When holes in MgCd3O4 [P-43m] is calculated with HSE06 + spin-orbit coupling, the thermopower S with 1e+18 carriers/cm³ at 900 K is 885 uV/K, the thermopower S with 1e+19 carriers/cm³ at 900 K is 686 uV/K, the thermopower S with 1e+20 carriers/cm³ at 900 K is 488 uV/K and the thermopower S with 1e+21 carriers/cm³ at 900 K is 289 uV/K.